Simulation summary

SrCa3O4 (space group #221), Na-for-Sr substitution, on 1 of 4 sublattice sites by r2SCAN → cell length a 4.868 Å, mean distance between the dopant and its 6 nearest neighbours 2.430 Å, volume change per atom -2.039 %
Ni8AgCu4Sn3 (space group #47), Cd-for-Sn substitution (site 1 of 2), on 1 of 6 sublattice sites by r2SCAN → cell length a 3.839 Å, lattice constant b 6.928 Å, c-axis length 7.661 Å, mean distance between the dopant and its 12 nearest neighbours 2.634 Å, volume change per atom -0.189 %